First-principles data

Within DFT-r2SCAN, a Ga atom (bonded to 5 O; to 4 O without the defect; 2.63 Å from the defect) at interstitial H (charge +1; as a hydroxyl; nearest metals Ga at 2.4 Å, Zn at 2.6 Å, Ga at 2.6 Å, Zn at 3.1 Å and Ga at 3.1 Å) in non-crystalline Ga-Zn oxide of metal composition Ga:Zn = 5:1 (remark: such values missed their lab check; a learned potential made the glass; includes a lasting rearrangement of the glass) is found to have a ⁷¹Ga QCC (C_Q) of 11.7 MHz and an EFG tensor asymmetry of 0.42. Within HSE06 on r2SCAN geometries, a Ga atom (bonded to 5 O; 2.53 Å from the defect) at interstitial H (charge -1; as a hydroxyl; nearest metals Ga at 2.5 Å, Ga at 2.5 Å, Ga at 2.8 Å, Ga at 2.9 Å and Ga at 3.1 Å) in amorphous Ga2O3 (remark: such values missed their lab check; a learned potential made the glass; metals trap two of the electrons) is found to have a ⁷¹Ga QCC (C_Q) of -22.8 MHz.